compound, case, method, remark, result
hydroxylated α-cristobalite SiO2(101) with 4.9 single silanols per nm², "reaction Zr-O-H* + HfCl4 → Zr-O-HfCl3* + HCl (next cycle's ligand exchange; following O-H* + ZrCl4 → O-ZrCl3* + HCl and then O-ZrCl3* + H2O → O-ZrCl2(OH)* + HCl and then O-ZrCl2(OH)* + H2O → O-ZrCl(OH)2* + HCl and then O-ZrCl(OH)2* + H2O → O-Zr(OH)3* + HCl; the grafted Zr is bonded to one O and one OH of the surface), surface supercell of 1.63 nm²", transition-state theory on RPBE//r²SCAN+rVV10, r2SCAN+rVV10 missed its lab check on barriers; a lower path may exist; the products lie above the transition state, log10 of the gas-surface reaction rate in s⁻¹ per free site at a reactant gas pressure of 1 Torr and 400 °C -3.5; common logarithm of the rate constant in s⁻¹ for the adsorbed reactant to cross the barrier at 100 °C -0.6; common logarithm of the rate constant in s⁻¹ for the adsorbed reactant to cross the barrier at 200 °C 2.3; common logarithm of the rate constant in s⁻¹ for the adsorbed reactant to cross the barrier at 300 °C 4.2; common logarithm of the rate constant in s⁻¹ for the adsorbed reactant to cross the barrier at 400 °C 5.5
otherwise H-passivated Si(001)-2×1 surface with rebonded SB steps, "reaction Sb(CH3)3(g) → Sb(CH3)2* + CH3* (dissociative adsorption) at two neighbouring rebonded atoms at a step's foot (bare Si and bare Si), surface supercell of 4.73 nm²", transition-state theory on HSE06-D3(BJ)//r²SCAN+rVV10, r2SCAN+rVV10 missed its lab check on barriers, log10 of the gas-surface reaction rate in s⁻¹ per free site at a reactant gas pressure of 1 Torr and 600 °C 2.3; log10 of the gas-surface reaction rate in s⁻¹ per free site at a reactant gas pressure of 1 Torr and 800 °C 2.1; log10 of the gas-surface reaction rate in s⁻¹ per free site at a reactant gas pressure of 1 Torr and 1000 °C 2.0; common logarithm of the rate constant in s⁻¹ for the adsorbed reactant to cross the barrier at 400 °C 1.7; common logarithm of the rate constant in s⁻¹ for the adsorbed reactant to cross the barrier at 600 °C 4.2; common logarithm of the rate constant in s⁻¹ for the adsorbed reactant to cross the barrier at 800 °C 5.7